Calculated properties

| crystal | symmetry | theory | bulk modulus [GPa] |
|---|---|---|---|
| MnAl4 | Cm | r²SCAN | 92 |
| Co2(PO4)(OH) | Pnnm | r²SCAN+U | 95 |
| SrFe2PN | Cmcm | r²SCAN | 108 |
| K2Co3S4 | Fmmm | r²SCAN | 32 |
| Ca2Mn2Si2C | I4/mmm | r²SCAN+rVV10 | 72 |
| C20H14CdN16S2 | P-1 | r²SCAN+rVV10 | 19 |
| InBi2 | P6/mmm | r²SCAN+rVV10 | 48 |
| Li2Ti2CoIrSi2 | P-4m2 | r²SCAN | 172 |
| Zr5Sn3 | P6_3/mcm | r²SCAN | 111 |
| LaY4Au5 | P4/mmm | r²SCAN | 90 |
| Zr3Fe2Rh | P4/mmm | r²SCAN | 127 |
| TlZn(SO4)Cl | P2_1/c | r²SCAN | 20 |